When Hf2Pt2Au in P4/mbm is calculated with r2SCAN meta-GGA, the real part of the dielectric constant at a wavelength of 633 nm is 0.39 and the absorptive part ε$_2$ of the complex permittivity for 633 nm light is 12.
We ran r2SCAN meta-GGA on BIrMgPt in Amm2, #38 and found that its real part of the dielectric constant at a wavelength of 633 nm is 2.3 and its absorptive part ε$_2$ of the complex permittivity for 633 nm light is 21.
We ran r²SCAN+rVV10 on PdTe$_4$Zr$_2$ in C2/m, #12 and found that its real part of the dielectric constant at a wavelength of 633 nm is 4.9 and its absorptive part ε$_2$ of the complex permittivity for 633 nm light is 13.
When AuGaZnZr in Pmmm, #47 is calculated with r2SCAN meta-GGA, the real part of the dielectric constant at a wavelength of 633 nm is 1.6 and the absorptive part ε$_2$ of the complex permittivity for 633 nm light is 14.